Crystal	System	Theory	Remark	Energy of the initial state with respect to the neutral site plus free NH3 [eV]	Final-state energy on the reaction path, measured from the unreacted neutral site and isolated NH3 [eV]
O vacancy near the interface of SiO2 on a Si0.75Ge0.25(001) layer strained to the Si lattice	0.9 Å into the Si0.75Ge0.25 from interface 1, total charge 0, reaction: among the atoms of Si-Si + NH3, a step that breaks N-H and forms Si-H	r2SCAN+rVV10	one path at one site in one model; not checked against measurements	-0.57	-0.95